Computed values

## Ta2RhS6 (C2/m)
r2SCAN+rVV10 results
interlayer spacing in the crystal: 5.93 angstrom
shortest interatomic distance between layers: 3.38 angstrom

## C8H4MnO4 (P2/c)
r2SCAN+rVV10 results
interlayer spacing in the crystal: 13.31 angstrom
shortest interatomic distance between layers: 1.96 angstrom

## TiAsS4 (P2/m)
r2SCAN+rVV10 results
interlayer spacing in the crystal: 5.79 angstrom
shortest interatomic distance between layers: 3.61 angstrom

## CrPSeS3 (C2/m)
r2SCAN+rVV10 results
interlayer spacing in the crystal: 6.18 angstrom
shortest interatomic distance between layers: 3.65 angstrom

## PtSbSe4 (C2/m)
r2SCAN+rVV10 results
interlayer spacing in the crystal: 5.83 angstrom
shortest interatomic distance between layers: 3.59 angstrom

## InUI6 (C2/m)
r2SCAN+rVV10 results
interlayer spacing in the crystal: 6.34 angstrom
shortest interatomic distance between layers: 4.23 angstrom

## AgSeF5 (Pnma)
r2SCAN+rVV10 results
interlayer spacing in the crystal: 7.79 angstrom
shortest interatomic distance between layers: 2.78 angstrom